DFT results

| Compound | Case | Method | Remark | Solution energy (taking up bixbyite Sm2O3 and giving off monoclinic HfO2) [eV per Sm] | Size of the change in the vacuum-level discontinuity caused by doping [eV] |
|---|---|---|---|---|---|
| freestanding HfO$_{2}$ membrane with (101) faces and 6 cation layers, derived from the tetragonal P42/nmc polymorph | Miller indices referred to a 3.6 × 3.6 × 5.2 Å cell, clean surfaces, 2 Sm substituting for Hf and 1 O vacancy per 45 Å² cell, dopants in the central layers | LDA on r2SCAN+rVV10 geometries | not checked against measurements; the doped film is only metastable | -0.250 | 0.41 |